Computed values

Sc₃Al in Pm3̄m, cubic; DFT (r2SCAN); crystal density 3.07 g/cm^3; energy above the convex hull of competing phases 35 meV per atom; E_coh 4.18 eV/atom; DOS at the Fermi level 0.79 per eV per atom
palladium monosilicide in P2₁3, cubic; DFT (r2SCAN); formation energy from the elements -0.30 eV/atom [experimental value: PdSi (Pnma): formation enthalpy = -54 kJ/mol]